First-principles data

beta-BaZn2As2 (I4/mmm), (101) surface, 3.9 Å film | DFT (PBEsol) | ionization potential: 4.0 eV